First-principles data

formula & space group & system & theory & work function [eV] \\
\hline
Ag3SeF2(001) surface & Immm & outermost layer a half layer of AgSe, subsurface AgF & r2SCAN & 5.84 \\
Y2BiSb(0001) surface & R-3m & outermost layer a half layer of Bi, subsurface Y & r2SCAN+rVV10 & 4.89 \\
Th2AlH4 & I4/mcm & (110) surface, ending in half a plane of H over Th2H4 & r2SCAN & 3.13 \\
Nb3Rh & Pm-3n & (110) surface, ending in half a plane of Nb over Nb and Rh & r2SCAN & 3.92 \\
Y2Ni2Au & Cmmm & (110) surface, ending in Y over Ni & r2SCAN & 3.00 \\
ErPdTl & P-62m & (10-10) surface, ending in Tl over Pd & r2SCAN & 4.28 \\
CuNiCr4Se8(100) surface & F-43m & outermost layer Cu, subsurface Cr2Se4 & r2SCAN & 5.35 \\
ordered Ge0.0625Si0.9375(21-1) surface & P-1 & outermost layer GeSi15, subsurface GeSi15 & r2SCAN & 4.85 \\
Hf2AlGe3 & Amm2 & (102) surface, ending in half a plane of Ge over Ge and Al & r2SCAN & 4.21 \\
Sr2FeMoO6 & I4/m & (001) surface, ending in FeMoO4 over Sr2O2 & r2SCAN & 4.02 \\
Mo3Cr2MnB4(010) surface & Amm2 & outermost layer a half layer of Cr, subsurface Mo & r2SCAN & 4.25 \\
La4AsSe3(001) surface & I4/mmm & outermost layer La2AsSe, subsurface La2Se2 & r2SCAN+rVV10 & 2.66 \\
Zr9Mo4O3 & P63/mmc & (11-20) surface, ending in Zr over 2 Zr & r2SCAN & 3.23 \\
MnNiAs(11-21) surface & P-62m & outermost layer 2 As, subsurface 2 Mn & r2SCAN & 4.48 \\
monoclinic Cr3S4(001) surface & - & outermost layer a half layer of Cr, subsurface S & r2SCAN & 4.66 \\
Ba3Ge5(110) surface & Cmcm & outermost layer Ge, subsurface Ba & r2SCAN & 2.82 \\
Mn2FeAl(100) surface & Pmmm & outermost layer MnFe, subsurface MnAl & r2SCAN & 4.10 \\
AgCuHgSnS4 & I-4 & (103) surface, ending in half a plane of Ag over S & r2SCAN & 5.36 \\
Zr4ON(101) surface & I41md & outermost layer Zr, subsurface Zr2N, Zr and N & r2SCAN & 4.12 \\
Y10IrAl3 & P63/mmc & (0001) surface, ending in half a plane of Y over 3 Y & r2SCAN & 2.88 \\
Zr3C2N(10-12) surface & P-3m1 & outermost layer Zr3C2N, subsurface Zr3C2N & r2SCAN & 3.05 \\
NiAs-type nickel bismuthide(0001) surface & - & outermost layer a half layer of Bi, subsurface Ni & r2SCAN & 4.45 \\
NdAgPb & P63mc & (10-12) surface, ending in Pb over Ag and 2 Nd & r2SCAN & 3.78 \\
Ti8ON7(311) surface & Fm-3m & outermost layer 2 Ti (out of 3 Ti), subsurface 4 N & r2SCAN & 2.87 \\
SrAu6In4 & P-6 & (11-20) surface, ending in SrIn over Au & r2SCAN & 3.37 \\
Rh3ZnIn3(11-20) surface & R-3m & outermost layer RhZnIn, subsurface Rh2In2 & r2SCAN & 4.57 \\
Co2As (dicobalt arsenide) & Amm2 & (131) slab, outermost layer CoAs, subsurface 3 Co & r2SCAN & 4.61 \\
SmRh2B2C(101) surface & I4/mmm & outermost layer Sm, subsurface Rh & r2SCAN & 2.93 \\
Ta3Ni2Si(110) surface & Fd-3m & outermost layer Ta2Ni2Si, subsurface Ni & r2SCAN & 4.27 \\
FeNi(100) surface & C2/m & outermost layer FeNi, subsurface FeNi & r2SCAN & 4.92 \\
Sr4Ti3IrO12(001) surface & P4/m & outermost layer Sr2O2, subsurface TiIrO4 & r2SCAN & 2.54 \\
Mg8ZnGa2(001) surface & C2/m & outermost layer Mg, subsurface Ga & r2SCAN & 3.64 \\